DFT results

Q: What does r2SCAN+rVV10 give for AgInSeS (Cc)?
A: The computed bandgap is 0.6 eV.

Task: estimate the r2SCAN with HSE06 band edges result for Zr substituting for Y in Y4BaSi5O17 (P21/m) (Wyckoff 4f, x = 0.35, y = 0.66, z = 0.02).
Answer: photoluminescence linewidth at room temperature for recombination of a valence-band hole with the defect in charge state 0 0.77 eV

Task: estimate the r2SCAN+rVV10 result for a random alloy of Ti0.641Zr0.359S2 (P-3m1).
Answer: ΔE_mix 18.2 meV per atom, alloy interaction parameter 0.237 eV per shared site, density 3.43 g/cc and relative volume of mixing ΔV_mix/V_Vegard 0.4 %

Task: estimate the r²SCAN result for the (001) surface of CoTiSi (Pnma) (Ti termination above Si).
Answer: mean in-plane tensile surface stress 0.9 N/m

Q: What does r²SCAN give for the (10-11) surface of Zr3Ru4Sb (R-3m) (ending in Ru over Zr, Ru, Zr, Ru and Zr)?
A: The WF is 3.6 eV.

Q: What does HSE06 give for C substituting for P in NaP15 (P-1) (on the 2i (0.02, 0.44, 0.34) site)?
A: The (0/-) defect level above the top of the valence band is 0.51 eV and the (0/-) defect level below the bottom of the conduction band is 1.54 eV.

Q: What does r²SCAN give for Ag3AsO4 (P-43n)?
A: The first-neighbor distance r(As–O) is 1.70 Å and the first-neighbor distance r(Ag–O) is 2.37 Å.

Task: estimate the HSE06 result for a Sn vacancy defect in Al2SnB2O6F2 (I41/amd) (remark: further charges may be stable).
Answer: (-/2-) defect level above the top of the valence band 1.14 eV and (-/2-) defect level below the bottom of the conduction band 4.19 eV

Task: estimate the r2SCAN with HSE06 band edges result for Li on Zn's site in Li2ZnSnSe4 (Pc) (in the growth that favours it most).
Answer: defect formation energy at mid-gap 0.09 eV

Task: estimate the r2SCAN with HSE06 band edges result for a Sn-on-Bi antisite defect in SnBiSbO6 (P312) (at the defect's most favorable μ limit) (remark: further charges may be stable).
Answer: defect formation energy at mid-gap 1.53 eV

Q: What does HSE06 give for the (100) surface of PtS (P42/mmc) (ending in half a plane of PtS2 over Pt, from the bulk band edges)?
A: The conduction band minimum below the vacuum level is 4.9 eV.

Q: What does r2SCAN+rVV10 with HSE06 band edges give for Cs on Tm's site in CsTmS2 (R-3m) (remark: further charges may be stable; 4f levels left out)?
A: The (-/2-) defect level above the top of the valence band is 1.21 eV and the (-/2-) defect level below the bottom of the conduction band is 1.79 eV.

Q: What does HSE06 give for a randomly substituted solid solution of GeTe1−xSex (x = 0.378) (R3m)?
A: The energy of the lowest conduction band near the k-point (0.37, 0, 0.44) above the valence-band top is 1.02 eV.

Q: What does HSE06 give for PuAgCl4 (C2/m)?
A: The computed band gap of the monolayer is 3.32 eV.

Q: What does r²SCAN give for the (100) surface of half-Heusler PtTiGe (Pt termination above TiGe and, on the other side, TiGe termination above Pt)?
A: The average surface energy is 2.27 J m-2 and the average of the principal surface stresses (mean of both faces, tension positive) is 2.3 N/m.

Task: estimate the r2SCAN+rVV10 with HSE06 band edges result for a Se interstitial in NbCu2KSe4 (Ama2).
Answer: (0/-) defect level above the top of the valence band 1.83 eV, (0/-) defect level below the bottom of the conduction band 0.38 eV, (-/2-) defect level above the top of the valence band 2.17 eV and (-/2-) defect level below the bottom of the conduction band 0.04 eV